| Formula | Functional | Remark | Result |
|---|---|---|---|
| melt-quenched amorphous In$_{0.12}$Ge$_{0.17}$Si$_{0.35}$Te$_{0.36}$ | r2SCAN+rVV10 | a learned potential made the glass | mass per unit volume 4.746 g cm⁻³; E 40.3 GPa; average coordination number Z 3.32; average bond length d$_{avg}$ 2.589 Å; E$_{form}$ 0.0199 eV per atom |
| melt-quenched amorphous Zr$_{0.45}$Al$_{0.44}$Hf$_{0.11}$O$_{1.78}$ | r2SCAN+rVV10 | a learned potential made the glass | mass per unit volume 5.214 g cm⁻³; E 152 GPa; mean coordination of the cations 5.77; average bond length d$_{avg}$ 2.016 Å; E$_{form}$ -3.49 eV per atom |
| amorphous B56Al44 oxynitride with 19% N | r2SCAN+rVV10 | a learned potential made the glass | mass per unit volume 2.551 g cm⁻³; E 114 GPa; mean coordination of the cations 3.68; average bond length d$_{avg}$ 1.631 Å; E$_{form}$ -2.45 eV per atom |
| amorphous Ge35Si35Te30 | r2SCAN+rVV10 | a learned potential made the glass | mass per unit volume 4.555 g cm⁻³; E 54.1 GPa; average coordination number Z 3.41; average bond length d$_{avg}$ 2.494 Å; E$_{form}$ 0.114 eV per atom |
| melt-quenched amorphous silicon boron aluminum oxynitride (B/(Si+B+Al) = 0.24, Al/(Si+B+Al) = 0.07, N/(N+O) = 0.23) | r2SCAN+rVV10 | a learned potential made the glass | mass per unit volume 2.282 g cm⁻³; E 76.9 GPa; mean coordination of the cations 3.72; average bond length d$_{avg}$ 1.613 Å; E$_{form}$ -2.37 eV per atom |
| melt-quenched amorphous silicon lanthanum oxynitride (La/(Si+La) = 0.35, N/(N+O) = 0.65) | r2SCAN+rVV10 | a learned potential made the glass | mass per unit volume 4.441 g cm⁻³; E 115 GPa; mean coordination of the cations 4.97; average bond length d$_{avg}$ 2.126 Å; E$_{form}$ -2.01 eV per atom |
| melt-quenched amorphous La$_{0.76}$Al$_{0.24}$O$_{1.5}$ | r2SCAN+rVV10 | a learned potential made the glass | mass per unit volume 5.744 g cm⁻³; E 84.4 GPa; mean coordination of the cations 6.01; average bond length d$_{avg}$ 2.354 Å; E$_{form}$ -3.60 eV per atom |
| melt-quenched amorphous Ge$_{0.4}$Te$_{0.35}$S$_{0.25}$ | r2SCAN+rVV10 | a learned potential made the glass | mass per unit volume 4.588 g cm⁻³; E 25.2 GPa; average coordination number Z 2.79; average bond length d$_{avg}$ 2.499 Å; E$_{form}$ -0.0661 eV per atom |
| melt-quenched amorphous Ti$_{0.51}$Al$_{0.49}$O$_{1.75}$ | r2SCAN+rVV10 | a learned potential made the glass | mass per unit volume 3.668 g cm⁻³; E 148 GPa; mean coordination of the cations 5.26; average bond length d$_{avg}$ 1.893 Å; E$_{form}$ -3.26 eV per atom |
| a-Co$_{0.42}$Fe$_{0.16}$Nb$_{0.15}$B$_{0.27}$ | r²SCAN | a learned potential made the glass | mass per unit volume 7.962 g cm⁻³; average coordination number Z 11.9; average bond length d$_{avg}$ 2.456 Å; E$_{form}$ -0.0847 eV per atom |
| melt-quenched amorphous Hf$_{0.54}$Ta$_{0.25}$La$_{0.14}$Si$_{0.07}$O$_{2.06}$ | r2SCAN+rVV10 | a learned potential made the glass | mass per unit volume 8.123 g cm⁻³; E 112 GPa; mean coordination of the cations 6.20; average bond length d$_{avg}$ 2.124 Å; E$_{form}$ -3.51 eV per atom |
| amorphous Si62Al22Ca16 oxynitride with 34% N | r2SCAN+rVV10 | a learned potential made the glass | mass per unit volume 2.797 g cm⁻³; E 116 GPa; mean coordination of the cations 4.42; average bond length d$_{avg}$ 1.888 Å; E$_{form}$ -2.40 eV per atom |
| amorphous Ge37As28S30Te5 | r2SCAN+rVV10 | a learned potential made the glass | mass per unit volume 4.238 g cm⁻³; E 36.6 GPa; average coordination number Z 3.03; average bond length d$_{avg}$ 2.412 Å; E$_{form}$ -0.0582 eV per atom |
| melt-quenched amorphous Hf$_{0.36}$Al$_{0.33}$Si$_{0.31}$O$_{1.84}$ | r2SCAN+rVV10 | a learned potential made the glass | mass per unit volume 5.183 g cm⁻³; E 109 GPa; mean coordination of the cations 4.91; average bond length d$_{avg}$ 1.893 Å; E$_{form}$ -3.29 eV per atom |
| amorphous Zn69In17W14 oxide | r2SCAN+rVV10 | a learned potential made the glass | mass per unit volume 6.339 g cm⁻³; E 87.1 GPa; mean coordination of the cations 4.73; average bond length d$_{avg}$ 2.004 Å; E$_{form}$ -1.77 eV per atom |
| amorphous Hf58Si30Al12 oxynitride with 24% N | r2SCAN+rVV10 | a learned potential made the glass | mass per unit volume 6.912 g cm⁻³; E 138 GPa; mean coordination of the cations 5.26; average bond length d$_{avg}$ 1.992 Å; E$_{form}$ -2.89 eV per atom |
| melt-quenched amorphous Hf$_{0.38}$Zr$_{0.29}$La$_{0.21}$Al$_{0.12}$O$_{1.84}$ | r2SCAN+rVV10 | a learned potential made the glass | mass per unit volume 6.904 g cm⁻³; E 119 GPa; mean coordination of the cations 6.30; average bond length d$_{avg}$ 2.184 Å; E$_{form}$ -3.67 eV per atom |
| melt-quenched amorphous Ta$_{0.6}$La$_{0.4}$O$_{2.1}$ | r2SCAN+rVV10 | a learned potential made the glass | mass per unit volume 7.353 g cm⁻³; E 90.4 GPa; mean coordination of the cations 6.52; average bond length d$_{avg}$ 2.225 Å; E$_{form}$ -3.37 eV per atom |
| amorphous In38Sn24Zn21Hf17 oxide | r2SCAN+rVV10 | a learned potential made the glass | mass per unit volume 7.094 g cm⁻³; E 118 GPa; mean coordination of the cations 5.54; average bond length d$_{avg}$ 2.099 Å; E$_{form}$ -2.11 eV per atom |
| melt-quenched amorphous Sn$_{0.75}$Mg$_{0.17}$Ga$_{0.08}$O$_{1.79}$ | r2SCAN+rVV10 | a learned potential made the glass | mass per unit volume 6.082 g cm⁻³; E 125 GPa; mean coordination of the cations 5.65; average bond length d$_{avg}$ 2.052 Å; E$_{form}$ -1.92 eV per atom |
| a-Ni$_{0.51}$Al$_{0.25}$W$_{0.24}$ | r²SCAN | a learned potential made the glass | mass per unit volume 10.52 g cm⁻³; average coordination number Z 12.3; average bond length d$_{avg}$ 2.615 Å; E$_{form}$ -0.112 eV per atom |
| a-Co$_{0.68}$Ta$_{0.2}$W$_{0.12}$ | r²SCAN | a learned potential made the glass | mass per unit volume 12.81 g cm⁻³; average coordination number Z 12.5; average bond length d$_{avg}$ 2.633 Å; E$_{form}$ 0.107 eV per atom |
| melt-quenched amorphous Ge$_{0.49}$Te$_{0.23}$Se$_{0.28}$ | r2SCAN+rVV10 | a learned potential made the glass | mass per unit volume 5.097 g cm⁻³; E 28.6 GPa; average coordination number Z 2.99; average bond length d$_{avg}$ 2.588 Å; E$_{form}$ -0.0388 eV per atom |
| melt-quenched amorphous lanthanum aluminum hafnium oxynitride (Al/(La+Al+Hf) = 0.31, Hf/(La+Al+Hf) = 0.14, N/(N+O) = 0.32) | r2SCAN+rVV10 | a learned potential made the glass | mass per unit volume 6.022 g cm⁻³; E 97.5 GPa; mean coordination of the cations 5.56; average bond length d$_{avg}$ 2.306 Å; E$_{form}$ -2.87 eV per atom |
| melt-quenched amorphous As$_{0.11}$Te$_{0.89}$ | r2SCAN+rVV10 | a learned potential made the glass | mass per unit volume 5.690 g cm⁻³; E 19.5 GPa; average coordination number Z 2.36; average bond length d$_{avg}$ 2.813 Å; E$_{form}$ 0.124 eV per atom |
| melt-quenched amorphous Si$_{0.72}$B$_{0.13}$Ba$_{0.09}$Y$_{0.06}$O$_{1.81}$ | r2SCAN+rVV10 | a learned potential made the glass | mass per unit volume 2.774 g cm⁻³; E 61.3 GPa; mean coordination of the cations 4.27; average bond length d$_{avg}$ 1.836 Å; E$_{form}$ -3.00 eV per atom |
| amorphous Al34Ti13Te53 oxide | r2SCAN+rVV10 | a learned potential made the glass | mass per unit volume 4.672 g cm⁻³; E 64.0 GPa; mean coordination of the cations 4.32; average bond length d$_{avg}$ 1.889 Å; E$_{form}$ -2.03 eV per atom |
| amorphous Zn69In31 oxide | r2SCAN+rVV10 | a learned potential made the glass | mass per unit volume 6.098 g cm⁻³; E 97.6 GPa; mean coordination of the cations 4.56; average bond length d$_{avg}$ 2.049 Å; E$_{form}$ -1.61 eV per atom |
| amorphous Sn63Zn37 oxide | r2SCAN+rVV10 | a learned potential made the glass | mass per unit volume 6.304 g cm⁻³; E 117 GPa; mean coordination of the cations 5.36; average bond length d$_{avg}$ 2.049 Å; E$_{form}$ -1.71 eV per atom |
| melt-quenched amorphous Al$_{0.54}$Si$_{0.41}$Sc$_{0.05}$O$_{1.71}$ | a learned potential | - | density (d) 2.599 g cm⁻³; number density 76.15 atoms/nm³; average cation CN 4.262 |
| amorphous Ba31Hf28Si21Nb20 oxide | r2SCAN+rVV10 | a learned potential made the glass | mass per unit volume 5.626 g cm⁻³; E 69.7 GPa; mean coordination of the cations 6.04; average bond length d$_{avg}$ 2.292 Å; E$_{form}$ -3.30 eV per atom |
| melt-quenched amorphous Sr$_{0.5}$Ta$_{0.5}$O$_{1.75}$ | r2SCAN+rVV10 | a learned potential made the glass | mass per unit volume 6.337 g cm⁻³; E 70.2 GPa; mean coordination of the cations 6.21; average bond length d$_{avg}$ 2.297 Å; E$_{form}$ -3.24 eV per atom |